Computed values

At the HSE06 (partly with r2SCAN force constants) + T-matrix and Boltzmann transport level, the Ni_i defect in monoclinic HfO2 (charge +2, no free-carrier scattering, 1e20 defects/cm³, averaged over directions) (remark: the same calculation in r2SCAN missed its lab check on dopants that give free carriers; the defect's scattering is probably a little low; the host's anharmonic force constants fit less well than usual) shows a LTC at 300 K with the defect modelled as massless and altering only the interatomic force constants of 11.4 W/(m·K).
At the HSE06 (partly with r2SCAN force constants) + T-matrix and Boltzmann transport level, Si on Al's site in zinc-blende AlAs (F-43m) (charge +1, no free-carrier scattering, 1e20 defects/cm³) (remark: the same calculation in r2SCAN missed its lab check on dopants that give free carriers; the defect's scattering is probably a little low) shows a lattice contribution to thermal conductivity at 300 K including boundary scattering with Lb = 20 nm of 8.48 W/(m·K), a lattice contribution to thermal conductivity at 300 K including boundary scattering with Lb = 100 nm of 22.1 W/(m·K) and a lattice contribution to thermal conductivity at 300 K including boundary scattering with Lb = 1000 nm of 50.0 W/(m·K).
According to r2SCAN + T-matrix and Boltzmann transport, Mg on Si's site in beta-Si3N4 (P63/m) (neutral, 2 unpaired electrons, 1e20 defects/cm³, averaged over directions) (remark: this method missed its lab check; leaves out scattering by the defect's spin or reorientation; this method makes the pure crystal's conductivity far too high; the force constants are rough; sensitive to a small gap between the defect's levels) has a lattice contribution to thermal conductivity at 300 K including boundary scattering with Lb = 20 nm of 15.8 W/(m·K), a lattice contribution to thermal conductivity at 300 K including boundary scattering with Lb = 100 nm of 28.5 W/(m·K) and a lattice contribution to thermal conductivity at 300 K including boundary scattering with Lb = 1000 nm of 47.9 W/(m·K).
According to HSE06 (partly with r2SCAN force constants) + T-matrix and Boltzmann transport, the P_Al defect in corundum (Al2O3) (charge +2, no free-carrier scattering, 1e20 defects/cm³, averaged over directions) (remark: the same calculation in r2SCAN missed its lab check on dopants that give free carriers; the defect's scattering is probably a little low) has a lattice contribution to thermal conductivity at 300 K including boundary scattering with Lb = 20 nm of 11.4 W/(m·K), a lattice contribution to thermal conductivity at 300 K including boundary scattering with Lb = 100 nm of 18.8 W/(m·K) and a lattice contribution to thermal conductivity at 300 K including boundary scattering with Lb = 1000 nm of 28.0 W/(m·K).